Computed values

At the one-shot HSE06 on r2SCAN+rVV10 orbitals and geometries level, a slab model of the monoclinic HfO2 (101) surface (P21/c, free-standing, 12 cation layers) (adsorbate-free) (remark: not checked against measurements; the k-mesh can miss a band edge) shows an ionisation energy I (mean of top and bottom faces) of 7.04 eV, an electron affinity averaged over both surfaces of 1.51 eV and a theoretical band gap (counting any surface states) of 5.5 eV.
At the PBEsol on r2SCAN+rVV10 geometries level, rocksalt MgO (I4/mmm film in (001) orientation, strained -2% along both in-plane directions, a ≤ b in the pseudocubic basis) (remark: this method missed its lab check) shows a clamped-ion permittivity ε∞,a of 3.09, an ε∞ along b of 3.09 and a clamped-ion dielectric constant in the c direction of 3.17.